Calculations on AlIn₂Ga₃As₆ in P31m with DFT (PBEsol) yield a ΔEf of -0.27 eV atom⁻¹.
With PBE+D3(BJ), we obtain for an ultrathin sheet of zinc selenide in P4/nmm (number of layers: 4) (remark: doubtful) a thickness t measured between outermost atomic centres of 18.67 Å and an average layer spacing d_avg of 5.224 Å.
With MACE-MPA-0 (machine-learned potential), we obtain for BaSrTiRuO₆ in P4mm (remark: doubtful: the cell and its end members may not have kept one structure) a Sr₂TiRuO₆–Ba₂TiRuO₆ mixing energy (P4/mmm endmembers as reference) of -2.680 meV/atom.
Calculations on Sn₂SiGeO₈ in P1 with SevenNet-0 (machine-learned potential) yield a compression modulus of 18 GPa.
With DFT (PBEsol), we obtain for the (100) surface of CoPdGe2 in Pmn21 (10.2 Å film) a density of states within about 0.2 eV of the Fermi energy of 0.494 states/eV per atom.
Calculations on a neutral O vacancy (1-fold site) in H4CdZnO4 in P2/m (30-atom cell) with HSE06+D3(BJ) yield a calculated widest DOS gap near the Fermi level EF of 4.222 eV and a calculated gap between the highest occupied and lowest unoccupied levels of 4.222 eV.
Calculations on a thin (110)-oriented layer of tungsten disilicide (roughly 11 Å in thickness, outermost W sites occupied by Mo) with DFT (PBEsol) yield an avg. NN distance rNN of 2.540 Å, a thickness t measured between outermost atomic centres of 9.084 Å and a separation between a replacement atom and the closest atom in the rest of the thin film of 2.498 Å.
Calculations on a neutral oxygen monovacancy (site 5 of 6) in La₃YO₆ in P3m1 (40 atoms/cell) with vdW-DF2 yield a calculated widest DOS gap near the Fermi level EF of 3.008 eV and a calculated gap between the highest occupied and lowest unoccupied levels of 0.766 eV.
With PET-OMat-S (machine-learned potential), we obtain for Hf₄CN₂(100) in I4/mmm (6.7 Å thick film) an E_surf of 1.59 J/m^2.
With DFT (PBEsol), we obtain for GaAl3PSb2As in Pm an empirically predicted hardness HV of 5.166 GPa, a longitudinal sound velocity vl (polycrystalline) of 5.157 km/s, an aggregate shear-wave velocity VS of 2.876 km/s and a θD^el of 325.6 K.
Calculations on GaBP₂ in R3m (+1.6% biaxial strain in the (0001) plane ({111} of the parent cubic lattice)) with DFT (PBE) yield a calculated widest DOS gap near the Fermi level EF of 0.776 eV and a calculated gap between the highest occupied and lowest unoccupied levels of 0.776 eV.
Calculations on 2H-silver(101̄0) (4.9 Å thick film) with WC (remark: doubtful: it includes the strain energy of another functional's geometry) yield an E_surf of 1.00 J/m^2. Measurements on Ag (Fm-3m) find a mean surface energy of 1.14 J/m².
With DFT (PBEsol), we obtain for LaScAl₂O₆ in Imm2 a calculated widest DOS gap near the Fermi level EF of 3.645 eV and a calculated gap between the highest occupied and lowest unoccupied levels of 3.645 eV.
Calculations on Sn substituting for Al (site 2 of 2) in defect chalcopyrite CdAl2Te4 in I-4 (1 in 10) with PET-OMat-S+D3(BJ) (machine-learned potential) yield a substitution energy of 1.07 eV.
With DFT (PBEsol), we obtain for ScInO₃(112̄0) in R3c (10.8 Å thick film) an IP of 6.63 eV.
Calculations on an ultrathin sheet of PdPtCl₄ in Pc (1L nanosheet) with PBE+D3(BJ) yield a cleavage energy of 0.37 J/m^2.